MVS predicts that a (110)-oriented tetragonal ZnRu₂Cr surface [P4/mmm, no. 123] (8.1 Å thick) has a theoretical band gap E_g of 0.00 eV.
LDA (VWN) predicts that a (110)-oriented antifluorite Li₂S surface (22.1 Å thick) has a theoretical band gap E_g of 3.26 eV.